Calculated properties

formula, symmetry, system, experimental value, method, result
NbIr2RuO8, "Imm2, #44", -, -, DFT-PBEsol, lattice constant a 6.451 Å; lattice constant b 6.567 Å; lattice constant c 6.158 Å; density 8.993 g/cm³; mean distance to the nearest neighbour 1.971 Å; shortest distance from O to its first shell of neighbours 1.939 Å
Au4Gd4Tb5Mg5, "P4/mmm, #123", -, -, PBE+U, lattice constant a 11.14 Å; lattice constant c 3.863 Å
L12 NiAu3, -, -, -, DFT-PBEsol, lattice constant a 3.971 Å; density 17.23 g/cm³; mean distance to the nearest neighbour 2.808 Å; shortest distance from Au to its first shell of neighbours 2.808 Å; longest distance from Au to its first shell of neighbours 2.808 Å
Sn2CuAg5, "Pmm2, #25", -1% biaxial strain parallel to (010), -, DFT-PBE, lattice constant a 4.768 Å; lattice constant b 6.017 Å; lattice constant c 5.163 Å; density 9.421 g/cm³; mean distance to the nearest neighbour 2.921 Å; shortest distance from Cu to its first shell of neighbours 2.903 Å
ordered Ba0.5Sr0.5ZrO3, "Amm2, #38", -1.5% biaxial strain parallel to (010), -, DFT-PBE, lattice constant a 8.280 Å; lattice constant b 6.007 Å; lattice constant c 5.868 Å; density 5.728 g/cm³; mean distance to the nearest neighbour 2.228 Å; shortest distance from O to its first shell of neighbours 2.045 Å
Si7C, Amm2, -3.6% biaxial strain in the (001) plane, -, DFT-r2SCAN, lattice constant a 3.513 Å; lattice constant b 7.090 Å; lattice constant c 10.66 Å; density 2.609 g/cm³; mean distance to the nearest neighbour 2.113 Å; shortest distance from Si to its first shell of neighbours 1.968 Å
Si2GeO6, C222, +2.4% biaxial strain in the (100) plane, -, DFT-PBEsol, lattice constant a 5.049 Å; lattice constant b 9.301 Å; lattice constant c 5.832 Å; density 2.726 g/cm³; mean distance to the nearest neighbour 1.647 Å; shortest distance from O to its first shell of neighbours 1.627 Å
PbCaSn2O6, P4/mmm, at 8 GPa, -, DFT-PBEsol, lattice constant a 3.986 Å; lattice constant c 7.974 Å; density 7.613 g/cm³; mean distance to the nearest neighbour 2.150 Å; mean distance from the Sn site to its 6 nearest neighbours 1.994 Å
TiGeO4, "P-4m2, #115", -, -, rev-vdW-DF2, lattice constant a 3.314 Å; lattice constant c 5.426 Å; density 5.141 g/cm³; mean distance to the nearest neighbour 1.861 Å
K, "Im-3m, #229", under 3 GPa pressure, "K (Im-3m) at ambient pressure: a = 5.23 Å; K (cubic, Im-3m) at ambient pressure: density 0.851 g/cm³ (298 K)", DFT-PBE, lattice constant a 4.629 Å; density 1.309 g/cm³; mean distance to the nearest neighbour 4.009 Å; shortest distance from K to its first shell of neighbours 4.009 Å; longest distance from K to its first shell of neighbours 4.009 Å; change in volume -32.70 %
Ge2BiSbTe5, "Cm, #8", +0.8% biaxial strain parallel to (001), -, DFT-PBEsol, lattice constant a 13.55 Å; lattice constant b 6.089 Å; lattice constant c 9.517 Å; density 6.667 g/cm³; mean distance to the nearest neighbour 2.853 Å; shortest distance from Te to its first shell of neighbours 2.732 Å
CaSrTi2O6, Amm2, -, -, DFT-r2SCAN, lattice constant a 7.734 Å; lattice constant b 5.496 Å; lattice constant c 5.541 Å; density 4.504 g/cm³; mean distance to the nearest neighbour 2.016 Å; shortest distance from Ti to its first shell of neighbours 1.863 Å
W3KO9, "P6mm, #183", uniaxial strain ∥ [0001]: +0.8%, -, DFT-PBE, lattice constant a 7.460 Å; lattice constant c 3.879 Å; density 6.526 g/cm³; mean distance to the nearest neighbour 2.036 Å; shortest distance from W to its first shell of neighbours 1.931 Å; longest distance from W to its first shell of neighbours 1.941 Å
Cs3KAg2Sb2, Pm, -, -, DFT-PBE, lattice constant a 6.930 Å; lattice constant b 6.798 Å; lattice constant c 7.431 Å; density 4.447 g/cm³; mean distance to the nearest neighbour 3.290 Å; β of the conventional cell 106.9 °
Zn4CdMgS6, "R3m, #160", -, -, DFT (LDA), lattice constant a 3.827 Å; lattice constant c 56.84 Å; density 4.082 g/cm³; mean distance to the nearest neighbour 2.320 Å; shortest distance from S to its first shell of neighbours 2.288 Å; longest distance from S to its first shell of neighbours 2.483 Å
CdAlGaS4, P2, -1% uniaxial strain along [100], -, DFT-PBE, lattice constant a 5.578 Å; lattice constant b 10.35 Å; lattice constant c 5.652 Å; density 3.433 g/cm³; mean distance to the nearest neighbour 2.326 Å; shortest distance from Cd to its first shell of neighbours 2.563 Å
PtNiGeSi, P21/m, -1.5% uniaxial strain along [010], -, DFT-r2SCAN, lattice constant a 5.358 Å; lattice constant b 3.491 Å; lattice constant c 6.068 Å; density 10.37 g/cm³; mean distance to the nearest neighbour 2.363 Å; shortest distance from Pt to its first shell of neighbours 2.419 Å
ReMoS4, -, two-dimensional crystal, -, DFT-r2SCAN, lattice constant a 3.164 Å; lattice constant b 5.569 Å; mean distance to the nearest neighbour 2.386 Å; height between the outermost atoms 3.203 Å
ordered PbZr0.5Ti0.5O3, "P4mm, #99", -, -, DFT-PBEsol, lattice constant a 3.994 Å; lattice constant c 8.413 Å; density 8.036 g/cm³; mean distance to the nearest neighbour 2.066 Å; shortest distance from Ti to its first shell of neighbours 1.776 Å; longest distance from Ti to its first shell of neighbours 1.776 Å
Sb2SSeTe, "R3m, #160", -, -, PBE+D3(BJ), lattice constant a 4.058 Å; lattice constant c 28.23 Å; density 5.965 g/cm³; mean distance to the nearest neighbour 2.870 Å
Cu2Co3, "Immm, #71", uniaxial strain ∥ [100]: +1.6%, -, DFT (LDA), lattice constant a 2.474 Å; lattice constant b 3.473 Å; lattice constant c 12.13 Å; density 9.684 g/cm³; mean distance to the nearest neighbour 2.417 Å; shortest distance from Cu to its first shell of neighbours 2.410 Å
Rb2SeCl3I3, "R3m, #160", under 4 GPa pressure, -, DFT-PBEsol, lattice constant a 7.251 Å; lattice constant c 17.14 Å; density 4.704 g/cm³; mean distance to the nearest neighbour 2.762 Å; shortest distance from Cl to its first shell of neighbours 2.458 Å; longest distance from Cl to its first shell of neighbours 2.458 Å
VNbTa2Ti2C6, "Amm2, #38", uniaxial strain ∥ [001]: -3%, -, DFT-r2SCAN, lattice constant a 4.408 Å; lattice constant b 4.420 Å; lattice constant c 12.75 Å; density 9.007 g/cm³; mean distance to the nearest neighbour 2.089 Å; shortest distance from Ta to its first shell of neighbours 2.114 Å
WMoO6, Amm2, -, -, rev-vdW-DF2, lattice constant a 3.764 Å; lattice constant b 3.778 Å; lattice constant c 14.32 Å; density 6.128 g/cm³; mean distance to the nearest neighbour 1.812 Å; shortest distance from W to its first shell of neighbours 1.712 Å